formula & symmetry & system & theory & result \\
\hline
Ba2YMoO6 & Fm-3m & (110) surface, 5.9 Å film & BEEF-vdW & average DOS within approximately ±0.2 eV of the Fermi level 0.615 states/eV per atom \\
tetragonal Ta$_{8}$Cr & I4/mmm & (110) surface, d$_{slab}$ = 6.9 Å & MACE-MPA-0 (machine-learned potential) & E$_{surf}$ 2.31 J m-2 \\